DFT results

[scalar-relativistic CCSD(T)] Rh + Bi system (two neutral atoms in free space), state: lowest found, energy reference: free atoms (remark: not checked against measurements; lacks spin-orbit coupling, which matters here): interaction energy (1.2 Å apart) = 135.7 eV, interaction energy (1.3 Å apart) = 88.06 eV, interaction energy (1.4 Å apart) = 56.73 eV, interaction energy (1.5 Å apart) = 35.67 eV, interaction energy (1.6 Å apart) = 21.56 eV, interaction energy (1.8 Å apart) = 6.443 eV
[scalar-relativistic ωB97M-V] Tc + Pt system (two neutral atoms in free space), state: lowest found, energy reference: free atoms (remark: not checked against measurements; lacks spin-orbit coupling, which matters here): interaction energy (1.1 Å apart) = 150.3 eV, interaction energy (1.2 Å apart) = 91.41 eV, interaction energy (1.3 Å apart) = 55.09 eV, interaction energy (1.4 Å apart) = 32.73 eV, interaction energy (1.5 Å apart) = 19.02 eV, interaction energy (1.6 Å apart) = 10.70 eV
[scalar-relativistic MP2] Pd + Ir system (two neutral atoms in free space), state: lowest found, energy reference: free atoms (remark: not checked against measurements; lacks spin-orbit coupling, which matters here): interaction energy (1.8 Å apart) = 3.052 eV, interaction energy (2 Å apart) = -0.518 eV, interaction energy (2.2 Å apart) = -1.453 eV
[scalar-relativistic ωB97M-V] V + Rb system (two neutral atoms in free space), state: lowest found, energy reference: free atoms (remark: not checked against measurements): interaction energy (0.25 Å apart) = 8977.7 eV, interaction energy (0.3 Å apart) = 5906.4 eV, interaction energy (0.35 Å apart) = 4072.3 eV, interaction energy (0.4 Å apart) = 2782.9 eV, interaction energy (0.45 Å apart) = 1967.6 eV, interaction energy (0.5 Å apart) = 1440.2 eV
[scalar-relativistic ωB97M-V] an isolated pair of neutral He and F atoms, lowest electronic state found, relative to the separate atoms (remark: not checked against measurements): interaction energy (0.6 Å apart) = 24.96 eV, interaction energy (0.7 Å apart) = 16.29 eV, interaction energy (0.8 Å apart) = 11.42 eV, interaction energy (0.9 Å apart) = 7.861 eV, interaction energy (1 Å apart) = 5.239 eV, interaction energy (1.1 Å apart) = 3.442 eV
[scalar-relativistic MP2] Li + Au system (two neutral atoms in free space), state: lowest found, energy reference: free atoms (remark: not checked against measurements): interaction energy (0.9 Å apart) = 50.58 eV, interaction energy (1 Å apart) = 31.64 eV, interaction energy (1.1 Å apart) = 19.65 eV, interaction energy (1.2 Å apart) = 11.93 eV, interaction energy (1.3 Å apart) = 6.869 eV, interaction energy (1.4 Å apart) = 3.476 eV
[scalar-relativistic Hartree-Fock] an isolated pair of neutral Si and Cu atoms, lowest electronic state found, relative to the separate atoms (remark: not checked against measurements): interaction energy (0.2 Å apart) = 7745.1 eV, interaction energy (0.25 Å apart) = 4891.0 eV, interaction energy (0.3 Å apart) = 3192.7 eV, interaction energy (0.35 Å apart) = 2165.1 eV, interaction energy (0.4 Å apart) = 1506.4 eV, interaction energy (0.45 Å apart) = 1076.1 eV
[scalar-relativistic PBE0] an isolated pair of neutral Ge and W atoms, lowest electronic state found, relative to the separate atoms (remark: not checked against measurements; lacks spin-orbit coupling, which matters here): interaction energy (1.6 Å apart) = 10.14 eV, interaction energy (1.8 Å apart) = 2.172 eV, interaction energy (2 Å apart) = -0.955 eV, interaction energy (2.2 Å apart) = -2.214 eV
[scalar-relativistic Hartree-Fock] Cl + Ti system (two neutral atoms in free space), state: lowest found, energy reference: free atoms (remark: not checked against measurements): interaction energy (1.1 Å apart) = 53.72 eV, interaction energy (1.2 Å apart) = 36.80 eV, interaction energy (1.3 Å apart) = 24.40 eV, interaction energy (1.4 Å apart) = 15.80 eV, interaction energy (1.5 Å apart) = 9.687 eV, interaction energy (1.6 Å apart) = 5.312 eV
[scalar-relativistic LDA] B + Au system (two neutral atoms in free space), state: lowest found, energy reference: free atoms (remark: not checked against measurements): interaction energy (0.5 Å apart) = 629.1 eV, interaction energy (0.6 Å apart) = 358.0 eV, interaction energy (0.7 Å apart) = 208.6 eV, interaction energy (0.8 Å apart) = 120.5 eV, interaction energy (0.9 Å apart) = 69.82 eV, interaction energy (1 Å apart) = 40.16 eV
[scalar-relativistic MP2] Ru + Cd system (two neutral atoms in free space), state: lowest found, energy reference: free atoms (remark: not checked against measurements): interaction energy (1.5 Å apart) = 26.39 eV, interaction energy (1.6 Å apart) = 17.46 eV, interaction energy (1.8 Å apart) = 6.808 eV, interaction energy (2 Å apart) = 2.113 eV, interaction energy (2.2 Å apart) = 0.257 eV, interaction energy (2.4 Å apart) = -0.297 eV
[scalar-relativistic r2SCAN] He + Zr system (two neutral atoms in free space), state: lowest found, energy reference: free atoms (remark: not checked against measurements): interaction energy (0.3 Å apart) = 725.9 eV, interaction energy (0.35 Å apart) = 523.5 eV, interaction energy (0.4 Å apart) = 383.9 eV, interaction energy (0.45 Å apart) = 284.3 eV, interaction energy (0.5 Å apart) = 212.7 eV
[scalar-relativistic LDA] B + Pt system (two neutral atoms in free space), state: lowest found, energy reference: free atoms (remark: not checked against measurements; lacks spin-orbit coupling, which matters here): interaction energy (0.8 Å apart) = 113.8 eV, interaction energy (0.9 Å apart) = 63.84 eV, interaction energy (1 Å apart) = 34.63 eV, interaction energy (1.1 Å apart) = 17.25 eV, interaction energy (1.2 Å apart) = 6.735 eV, interaction energy (1.3 Å apart) = 0.341 eV
[scalar-relativistic MP2] an isolated pair of neutral Be and Mg atoms, lowest electronic state found, relative to the separate atoms (remark: not checked against measurements): interaction energy (0.6 Å apart) = 102.0 eV, interaction energy (0.7 Å apart) = 63.02 eV, interaction energy (1.5 Å apart) = 6.239 eV, interaction energy (1.6 Å apart) = 4.806 eV, interaction energy (1.8 Å apart) = 2.885 eV, interaction energy (2 Å apart) = 1.785 eV
[scalar-relativistic LDA] Sb + Hf system (two neutral atoms in free space), state: lowest found, energy reference: free atoms (remark: not checked against measurements; lacks spin-orbit coupling, which matters here): interaction energy (1.8 Å apart) = 6.831 eV, interaction energy (2 Å apart) = -0.056 eV, interaction energy (2.2 Å apart) = -3.076 eV, interaction energy (2.4 Å apart) = -4.067 eV
[scalar-relativistic MP2] Mn + Cu system (two neutral atoms in free space), state: lowest found, energy reference: free atoms (remark: not checked against measurements): interaction energy (1.6 Å apart) = 4.810 eV, interaction energy (1.8 Å apart) = 1.248 eV, interaction energy (2 Å apart) = -0.361 eV, interaction energy (2.2 Å apart) = -0.997 eV
[scalar-relativistic MP2] an isolated pair of neutral Be and Cd atoms, lowest electronic state found, relative to the separate atoms (remark: not checked against measurements): interaction energy (1.6 Å apart) = 4.758 eV, interaction energy (1.8 Å apart) = 2.784 eV, interaction energy (2 Å apart) = 1.555 eV, interaction energy (2.4 Å apart) = 0.205 eV, interaction energy (2.6 Å apart) = 0.059 eV
[scalar-relativistic r2SCAN] Cu + Pt system (two neutral atoms in free space), state: lowest found, energy reference: free atoms (remark: not checked against measurements; lacks spin-orbit coupling, which matters here): interaction energy (1.6 Å apart) = 6.599 eV, interaction energy (1.8 Å apart) = 0.201 eV, interaction energy (2 Å apart) = -2.106 eV, interaction energy (2.2 Å apart) = -2.691 eV
[scalar-relativistic r2SCAN] Cl + Br system (two neutral atoms in free space), state: lowest found, energy reference: free atoms (remark: not checked against measurements): interaction energy (1.1 Å apart) = 72.34 eV, interaction energy (1.2 Å apart) = 45.60 eV, interaction energy (1.3 Å apart) = 27.92 eV, interaction energy (1.4 Å apart) = 16.39 eV, interaction energy (1.5 Å apart) = 8.938 eV, interaction energy (1.6 Å apart) = 4.180 eV
[scalar-relativistic Hartree-Fock] H + Rb system (two neutral atoms in free space), state: lowest found, energy reference: free atoms (remark: not checked against measurements): interaction energy (1.2 Å apart) = 7.212 eV, interaction energy (1.3 Å apart) = 5.341 eV, interaction energy (1.4 Å apart) = 3.815 eV, interaction energy (1.5 Å apart) = 2.582 eV, interaction energy (1.6 Å apart) = 1.624 eV, interaction energy (1.8 Å apart) = 0.327 eV
[scalar-relativistic CCSD(T)] He + Os system (two neutral atoms in free space), state: lowest found, energy reference: free atoms (remark: not checked against measurements): interaction energy (0.35 Å apart) = 686.6 eV, interaction energy (0.4 Å apart) = 484.5 eV, interaction energy (0.45 Å apart) = 348.1 eV, interaction energy (0.5 Å apart) = 253.9 eV
[scalar-relativistic PBE0] Ni + Y system (two neutral atoms in free space), state: lowest found, energy reference: free atoms (remark: not checked against measurements): interaction energy (0.25 Å apart) = 11056.2 eV, interaction energy (0.3 Å apart) = 7192.9 eV, interaction energy (0.35 Å apart) = 4785.0 eV, interaction energy (0.4 Å apart) = 3335.1 eV, interaction energy (0.45 Å apart) = 2385.7 eV, interaction energy (0.5 Å apart) = 1736.7 eV
[scalar-relativistic Hartree-Fock] Zr + Sn system (two neutral atoms in free space), state: lowest found, energy reference: free atoms (remark: not checked against measurements): interaction energy (0.3 Å apart) = 11673.5 eV, interaction energy (0.35 Å apart) = 8030.1 eV, interaction energy (0.4 Å apart) = 5525.2 eV, interaction energy (0.45 Å apart) = 3932.8 eV, interaction energy (0.5 Å apart) = 2900.3 eV, interaction energy (0.6 Å apart) = 1682.2 eV
[scalar-relativistic CCSD(T)] an isolated pair of neutral Al and Hg atoms, lowest electronic state found, relative to the separate atoms (remark: not checked against measurements): interaction energy (2 Å apart) = 1.994 eV, interaction energy (2.2 Å apart) = 0.675 eV, interaction energy (2.4 Å apart) = 0.113 eV, interaction energy (2.6 Å apart) = -0.111 eV
[scalar-relativistic r2SCAN] Be + Pd system (two neutral atoms in free space), state: lowest found, energy reference: free atoms (remark: not checked against measurements): interaction energy (1.5 Å apart) = -0.875 eV, interaction energy (1.6 Å apart) = -1.921 eV
[scalar-relativistic MP2] an isolated pair of neutral Fe and Co atoms, lowest electronic state found, relative to the separate atoms (remark: not checked against measurements; less sure, as one determinant describes the pair poorly; far from CCSD(T), as second order isn't enough): interaction energy (1.5 Å apart) = -0.994 eV
[scalar-relativistic LDA] an isolated pair of neutral Se and Xe atoms, lowest electronic state found, relative to the separate atoms (remark: not checked against measurements): interaction energy (2.2 Å apart) = 0.711 eV, interaction energy (2.4 Å apart) = -0.023 eV, interaction energy (2.6 Å apart) = -0.096 eV, interaction energy (2.8 Å apart) = 0.017 eV, interaction energy (3 Å apart) = -0.142 eV, interaction energy (3.25 Å apart) = -0.184 eV
[scalar-relativistic r2SCAN] an isolated pair of neutral N and P atoms, lowest electronic state found, relative to the separate atoms (remark: not checked against measurements): interaction energy (0.35 Å apart) = 752.0 eV, interaction energy (0.4 Å apart) = 531.8 eV, interaction energy (0.45 Å apart) = 386.6 eV, interaction energy (0.5 Å apart) = 288.6 eV, interaction energy (0.6 Å apart) = 172.9 eV, interaction energy (0.7 Å apart) = 110.6 eV
[scalar-relativistic r2SCAN] an isolated pair of neutral H and P atoms, lowest electronic state found, relative to the separate atoms (remark: not checked against measurements): interaction energy (0.6 Å apart) = 34.91 eV, interaction energy (0.7 Å apart) = 19.53 eV, interaction energy (0.8 Å apart) = 10.03 eV, interaction energy (0.9 Å apart) = 4.207 eV, interaction energy (1 Å apart) = 0.691 eV, interaction energy (1.1 Å apart) = -1.371 eV
[scalar-relativistic MP2] Ne + Ca system (two neutral atoms in free space), state: lowest found, energy reference: free atoms (remark: not checked against measurements): interaction energy (0.4 Å apart) = 945.6 eV, interaction energy (0.45 Å apart) = 706.9 eV, interaction energy (0.5 Å apart) = 521.5 eV, interaction energy (0.6 Å apart) = 289.4 eV, interaction energy (0.7 Å apart) = 170.8 eV, interaction energy (0.8 Å apart) = 107.6 eV
[scalar-relativistic ωB97M-V] S + Cr system (two neutral atoms in free space), state: lowest found, energy reference: free atoms (remark: not checked against measurements): interaction energy (1.8 Å apart) = -2.079 eV, interaction energy (2 Å apart) = -3.043 eV
[scalar-relativistic Hartree-Fock] an isolated pair of neutral Na and Ba atoms, lowest electronic state found, relative to the separate atoms (remark: not checked against measurements): interaction energy (3 Å apart) = 0.802 eV, interaction energy (3.25 Å apart) = 0.436 eV, interaction energy (3.5 Å apart) = 0.168 eV